First-principles data

formula, system, method, remark, result
adsorbed SiF3I on Si-terminated TaSi2(10-12), -, rev-vdW-DF2, -, ΔZPE of adsorption 0.02 eV; net adsorbate charge (Bader partitioning of the electron density) -0.03 e; ΔΦ (after minus before adsorption) at one adsorbate per 1.53 nm² -0.05 eV; top harmonic vibrational frequency of the adsorbed species 946 cm-1
amorphous oxide with a metal composition of In:Ga:Zn = 1:3:6, "Zn atom (bonded to 4 O; 2.89 Å from the defect) at an O vacancy holding one H (charge -1; as H on metal; the missing O was bonded to 1 Ga and 3 Zn; nearest metals Zn at 1.4 Å, Zn at 1.4 Å, Zn at 1.6 Å, Zn at 3.4 Å and Zn at 3.4 Å)", LAK on r²SCAN geometries, "such values missed their lab check; a learned potential made the glass; metals trap two of the electrons, and in HSE06 such forms are almost never as stable as charge +1; the sign means little, as η is near 1", C_Q(⁶⁷Zn) 35.9 MHz
nitrogen incorporated in place of oxygen in the amorphous In2O3 network, -, DD-PBE0, "a learned potential made the glass; not checked against measurements, and a related check on crystals missed; a single hole may be bound too weakly", SD of the (+1/0) CTL over sites 0.41 eV; SD of the (0/-1) CTL over sites 0.42 eV; standard deviation across defect sites of the +1/0 thermodynamic transition level measured from the valence band edge 0.43 eV; standard deviation across defect sites of the 0/-1 thermodynamic transition level measured from the valence band edge 0.43 eV
amorphous In-Ga-O with In:Ga = 1:2, "O atom (bonded to 3 Ga at 1.85 to 1.93 Å), defect-free, quenched sample 2", DFT-r2SCAN, such values missed their lab check; a learned potential made the glass, ¹⁷O quadrupole coupling constant (C_Q) 4.74 MHz; electric-field-gradient (EFG) asymmetry η 0.39